* beryllium pyrophosphate (No. 62), (010)-oriented surface: r²SCAN surface energy 0.36 J/m²
* Ni₂Sn (No. 194), (101̄0)-oriented surface, ISPIN = 1: r²SCAN (remark: perhaps lowered by a distortion) surface energy 1.31 J/m²
* ordered Hf₀.₅Ti₁.₅N (No. 38), (013)-oriented surface: r2SCAN+rVV10 surface energy 2.64 J/m²
* Ni₂In₃ (No. 164), (112̄0)-oriented surface, ISPIN = 1: r²SCAN surface energy 1.08 J/m²
* K3InAs2 (Ibam), (211) surface: r2SCAN+rVV10 surface energy 0.37 J/m²
* Ba₅Hg₃O (No. 123), (001)-oriented surface: r2SCAN+rVV10 surface energy 0.35 J/m²
* Hf₂Zr₅B₄N₄ (No. 166), (011̄8)-oriented surface: r²SCAN surface energy 2.50 J/m²
* Y₃InSe₅ (No. 10), (001)-oriented surface: r2SCAN+rVV10 surface energy 0.13 J/m²
* MnSn (Pnma), (100) surface: r²SCAN surface energy 0.78 J/m²
* Li₂ZnSe₂ (No. 25), (012)-oriented surface: r2SCAN+rVV10 (remark: may be polar) surface energy 0.53 J/m²
* Mg₂ZnBeTe₄ (No. 82), (110)-oriented surface: r²SCAN surface energy 0.36 J/m²
* Ni₅PtZn₂ (No. 115), (111)-oriented surface: r²SCAN surface energy 1.95 J/m²
* Th₃Pd₃Sb₄ (No. 220), (211)-oriented surface: r²SCAN (remark: may be polar) surface energy 1.27 J/m²
* WPt₃ (No. 139), (114)-oriented surface: r²SCAN surface energy 2.34 J/m²
* Sr₂Pa₃Hf₅N₁₀ (No. 12), (100)-oriented surface: r²SCAN surface energy 0.73 J/m²
* Ba₂VI₆ (No. 14), (103̄)-oriented surface: r2SCAN+U+rVV10 surface energy 0.31 J/m²
* Zr₄Sb₂O (No. 139), (112)-oriented surface: r²SCAN surface energy 0.83 J/m²
* Ta₂ReZn (No. 225), (111)-oriented surface: GGA-PBEsol surface energy 2.31 J/m²
* MgCuGa₂ (No. 123), (110)-oriented surface: r²SCAN surface energy 0.72 J/m²
* Al₂HfO₅ (No. 55), (201)-oriented surface: r²SCAN surface energy 1.52 J/m²
* TiP-type zirconium monoarsenide (No. 194), (101̄1)-oriented surface: r²SCAN surface energy 1.35 J/m²
* ScZr2TlB5 (R-3m), (0001) surface: r²SCAN surface energy 0.49 J/m²
* ordered In₀.₅Al₀.₅Cl₂ (No. 88), (123)-oriented surface: r²SCAN (remark: perhaps lowered by a distortion) surface energy 0.09 J/m²
* BaCaNi₃Ge₂ (No. 51), (102)-oriented surface, ISPIN = 1: r²SCAN surface energy 0.98 J/m²
* lanthanum tungsten nitride (No. 29), (110)-oriented surface: r²SCAN (remark: perhaps lowered by a distortion) surface energy 1.35 J/m²
* UW₂₃N₄₈ (No. 21), (110)-oriented surface: r²SCAN (remark: perhaps lowered by a distortion) surface energy 1.31 J/m²
* SrNiGa₃ (No. 107), (112)-oriented surface, ISPIN = 1: r²SCAN surface energy 0.93 J/m²
* ScAl3O6 (R3), (01-15) surface: r²SCAN surface energy 1.88 J/m²
* BaW₆O₁₂ (No. 148), (21̄1̄3)-oriented surface: r²SCAN surface energy 1.49 J/m²
* BiV3O9 (C2221), (130) surface: r²SCAN surface energy 0.26 J/m²
* SrLaAlTiO₆ (No. 47), (211)-oriented surface: r²SCAN surface energy 1.51 J/m²
* NdNiAl (No. 189), (202̄1)-oriented surface, ISPIN = 1: r²SCAN surface energy 1.29 J/m²